{"formula": "hexagonal H3O3Sc", "sg": "P6_3/m", "xc": "GGA-PBEsol", "static dielectric constant": 19.0}
{"formula": "tetragonal GeO4Si", "sg": "I4_1md", "xc": "GGA-PBEsol", "static dielectric constant": 12.7}
{"formula": "orthorhombic N3NaSi2", "sg": "Cmc2_1", "xc": "GGA-PBEsol", "static dielectric constant": 8.5}
{"formula": "cubic cadmium thioaluminate", "sg": "Fd-3m", "case": "constrained to the CdAl2Se4 lattice", "xc": "GGA-PBE", "static dielectric constant": 18.0}
{"formula": "2H-aluminium phosphide", "case": "at p = 1 GPa", "xc": "r2SCAN+D3(BJ)", "static dielectric constant": 9.5, "experiment": "AlP (zincblende, F-43m) at ambient pressure: static permittivity = 9.9"}
{"formula": "tetragonal hafnia", "sg": "P4_2/nmc", "case": "at p = 15 GPa", "xc": "GGA-PBE", "static dielectric constant": 33.8, "experiment": "HfO2 (phase not stated) at ambient pressure: static permittivity = 25 (298 K)"}
{"formula": "cubic ClCsO4", "xc": "GGA-PBE", "static dielectric constant": 5.6}
{"formula": "rock-salt sodium bromide", "sg": "Fm-3m", "case": "-3.6% (001) biaxial strain", "xc": "AM05", "static dielectric constant": 6.9, "experiment": "unstrained NaBr (Fm-3m): static permittivity = 6.44 (298 K, at 1.6 kHz)"}
{"formula": "zinc-blende GaP", "sg": "F-43m", "xc": "DFT-LDA", "static dielectric constant": 12.5, "experiment": "static permittivity = 11.1 (zincblende, 300 K)"}
{"formula": "YAgO2", "sg": "P63/mmc", "xc": "r²SCAN", "static dielectric constant": 9.9}
{"formula": "tetragonal InN3ScY", "sg": "I4mm", "case": "-2% (100) biaxial strain", "xc": "GGA-PBE", "remark": "doubtful", "static dielectric constant": 102.7}
{"formula": "orthorhombic InN3Sc2", "sg": "Immm", "xc": "GGA-PBE", "static dielectric constant": 49.1}